r2SCAN+U+rVV10 gives Rb2CoBr2F2 (C2/m) an electron density of states mass of 15 m_e, an effective density of conduction states at 300 K of 1.5e+21 per cm³, a distance to the next conduction band of its spin of 0.42 eV, a distance to the conduction bottom of the other spin of 1.10 eV, a hole mass of 7.5 m_e and a hole density of states mass of 6.7 m_e. DFT-r2SCAN gives Zr2Cu5Zn12 (R-3m) a states at the Fermi level of 0.36 per eV per atom. DFT-r2SCAN gives Zr9Ta4Pt (P63/mmc) a nearest neighbours (Zr–Pt) of 2.70 Å, a nearest neighbours (Ta–Ta) of 2.80 Å and a nearest neighbours (Zr–Ta) of 2.97 Å. DFT-r2SCAN gives dysprosium disilicate (P-1) an electrons per atom (filled shells, Dy 5d) of 1.1, a band centre from the valence band top (filled shells, Dy 5d) of -3.20 eV, an electrons per atom (filled shells, Si 3p) of 0.9, a band centre from the valence band top (filled shells, Si 3p) of -4.32 eV, an electrons per atom (filled shells, O 2p) of 5.0 and a band centre from the valence band top (filled shells, O 2p) of -2.68 eV.